First-principles data

According to optB86b-vdW, cadmium on the magnesium site (Cd_Mg) in tetragonal Mg2HfPd9 in P4/mmm (1 of 4 replaced) has a density of electronic states g(E) within roughly 0.4 eV on either side of the Fermi level of 0.801 states/eV per atom.